Simulation summary

crystal & space group & case & functional & result \\
\hline
Ag8GaAl2 & P21/m & (001) surface & r²SCAN & γ_surf 0.96 J m⁻² \\
CuNbO3(001) surface & C2/m, No. 12 & slab: large & the study of adsorption in HSE06 (starting from r²SCAN's structures) & adsorption energy E_ads of H at the HSE06 level -0.05 eV \\
Ca2Ga2O2Se3 & Pnma, No. 62 & - & HSE & calculated bandgap 2.99 eV \\
NbSn & Pnma, No. 62 & - & r²SCAN & net spin moment 0.00 Bohr magnetons per atom \\
Mn3Fe9Rh(012) surface & P1, No. 1 & - & r²SCAN & γ_surf 2.36 J m⁻² \\
γ-Ca2SiO4 & Pnma, No. 62 & - & r²SCAN & elongation of the equilibrium crystal habit 1.07; Wulff shape flatness 1.07; Wulff area fraction of the main facet family 27 %; weighted surface energy of the Wulff shape 1.17 J m⁻²; nanoparticle formation energy (size 5 nm) -3.201 eV per atom; Wadell sphericity of the Wulff polyhedron 0.95 \\
Nb3AlC2(0001) surface & P6_3/mmc, No. 194 & - & the study of adsorption in the RPA (on RPBE's orbitals and structures) & RPA energy of atop CO relative to its most stable non-atop site 0.64 eV \\
α-quartz-type GaAsO4 & P3_121, No. 152 & - & r²SCAN & static relative permittivity 6.0 \\